| crystal | system | method | remark | free-surface segregation energy from an interstitial site in bulk Al₃Sc (negative if bound), solute on the Al₃Sc fracture surface [eV] |
|---|---|---|---|---|
| interstitial O at the coincidence interface of Al3Sc(111) with O-terminated α-quartz SiO2(0001) | one solute atom per 0.87 nm², with SiO₂ strained 1.7% and 1.7% to fit a 3:4 surface-cell match at 30° rotation | DFT (r2SCAN) | not checked against measurements; an idealized interface, with no sites tried inside the SiO2; the partner has distorted; the fracture surfaces are metastable; may depend strongly on the coverage; a lower structure may exist; the conductor would break within itself first; the bare oxygen-rich face may have a lower form | -1.94 |